First-principles data

Q: What does DFT-r2SCAN give for a (100) slab of tetragonal MgRh2Ni (I-4m2, #119) (3.7 Å film)?
A: The E_vac − EF is 4.18 eV.